Simulation summary

HSE06 on r²SCAN geometries predicts that an O atom (bonded to 4 In; 2.54 Å from the defect) at an O vacancy (charge 0; the missing O was bonded to 4 In; nearest metals In at 1.7 Å, In at 2.0 Å, In at 2.5 Å, In at 2.9 Å and Zn at 3.7 Å) in amorphous 10:1:1 indium-gallium-zinc oxide (remark: such values missed their lab check; a learned potential made the glass; the sign means little, as η is near 1) has a NQCC C_Q for ¹⁷O of -1.81 MHz. r²SCAN+rVV10 gives a shorted capacitor of tetragonal (P4mm) PbTiO3 (001) on SrO-ended SrRuO3(001) and under Au(001) (17 cation planes thick, ending in TiO2, cubic perovskite SrRuO3 and fcc Au strained to fit the film, abrupt single-domain model, polarized away from the top interface, planes counted from the interface that the polarization points away from) (remark: not checked against measurements; the top electrode is strained by up to 5.7%) a cation ⟨q_Bader⟩ in cation layer 1 of 2.26 e, a cation ⟨q_Bader⟩ in cation layer 2 of 1.44 e, a cation ⟨q_Bader⟩ in cation layer 3 of 2.32 e, a cation ⟨q_Bader⟩ in cation layer 4 of 1.43 e, a cation ⟨q_Bader⟩ in cation layer 5 of 2.32 e and a cation ⟨q_Bader⟩ in cation layer 6 of 1.44 e. r²SCAN+rVV10 predicts that a T-phase (P42/nmc) Hf0.5Zr0.5O2 (001) film with 2 layers of metal ions and vacuum on both sides (indexed on a 3.6 × 3.6 × 5.2 Å cell, Hf and Zr in alternate planes, with 2 H2O taken up on each face per 26 Å² cell) (remark: not checked against measurements; it may have no barrier to the lower form; only metastable) has an E − E_ref (ref.: bulk monoclinic P21/c with isolated H2O at 0 K) of 93.5 meV per cation and an energy relative to the most stable structure found for this film of 158 meV per cation. DFT-HSE06 predicts that an Ag interstitial defect in trigonal tellurium (with the pure elements as reservoirs) (remark: an unsure finite-size correction; a lower state may be missing; not checked against measurements) has an E_form (E_F at midgap) of 0.76 eV, a most stable charge state with the Fermi level at midgap of 1 e and a formation energy E_f of the defect with charge +1 for a Fermi level at the top of the valence band of 0.45 eV. DFT-r2SCAN predicts that c-Ge (Fd-3m) at a substitutional Be doping level of 3.4×10²⁰ cm⁻³ (atomic fraction 0.781%) (periodic array of neutral dopants, at the undoped r2SCAN lattice) has a mean Δa/a_0 (free cell) of -0.130 % and a lattice strain Δa/a_0 normalised by the number of dopant atoms per unit volume of -3.80 Å³. DFT-HSE06 gives the B-F pair (B_Si–F_O) in tetragonal hafnium(IV) silicate in I41/amd, No. 141 (charge +1, spin 1/2, about Cs symmetry, nucleus: O with 1 Si at 1.63 Å and 2 Hf at 2.09 to 2.34 Å, 2.85 Å from the atom with the most spin, mean of 2 alike) (remark: the sign means little, as η is near 1) a ¹⁷O quadrupole coupling constant of 2.81 MHz and a quadrupolar asymmetry parameter η_Q of 0.99. rev-vdW-DF2//r²SCAN+rVV10 predicts that the reaction ZnEt* → Zn* + Et* (further dissociation; following ZnEt2 → ZnEt* + Et*; the grafted Zn is bonded to three Co of the surface) on clean Co(0001) (0.84 nm² cell) (remark: not checked against measurements) has a ΔE‡ of 0.87 eV and a reverse barrier of 0.64 eV. harmonic transition-state theory on rev-vdW-DF2 predicts that the reaction Ir(Me-amd)(CO)2* + O* → Ir(CH3NC(CH3)NCH2)(CO)2* + OH* on Ir(111) precovered with 7.4 O per nm² (1.61 nm² cell, Me-amd: N,N'-dimethylacetamidinate) (remark: this method missed its lab check on clean surfaces' barriers; may be too fast, as any rise to the separated fragments isn't counted) has a lg(k_f/s⁻¹) at 200 °C, site-normalised, unit coverages of 6.2, a lg(k_f/s⁻¹) at 300 °C, site-normalised, unit coverages of 7.7 and a lg(k_f/s⁻¹) at 400 °C, site-normalised, unit coverages of 8.8. PBEsol on r²SCAN geometries predicts that the recoil ejection of O from the surface of fluorinated anatase TiO2(001), with 4.7 terminal F per nm² (kick along the outward normal to the O atom, which has 2 O-Ti bonds to the surface and lies 0.91 Å below the highest atom, 1.28 nm² cell at 0 K) (remark: not checked against measurements) has an energy to remove a neutral O atom to infinity without relaxation of 9.29 eV. RPBE ΔSCF on r²SCAN+rVV10 geometries predicts that a P atom (bonded to 3 Cl, and to Ti of the surface) of intact adsorbed PCl3 on TiSi2(001) (Strukturbericht C54, clean surface) (coverage 0.64 per nm²) (remark: its lab check passed, but had no case like this; the thin slab distorts; the surface is metastable, as it has a lower form; at best metastable, as a reacted form is lower) has a P 2p3/2 binding energy (referenced to the Fermi level, calibrated to one measured line) of 131.82 eV. DFT-HSE06 predicts that an I atom occupying a P lattice site in zincblende gallium monophosphide (remark: a further charge may be stable) has a highest stable charge state of 2 e and a minimum stable charge q_min of 0.00 e. TASK predicts that an O vacancy with added N near the interface of amorphous HfO2 on amorphous InGa3Zn2O8 (2.0 Å into the amorphous HfO2 from interface 1) (remark: one site in one model; shallow levels aren't counted; the defect moves or rebonds away from this site; includes a wider rearrangement of the stack; a more oxidized form may be more stable) has a stable defect charge at E_F − E_V = 0, with E_V that of a-InGa3Zn2O8 of 5 e.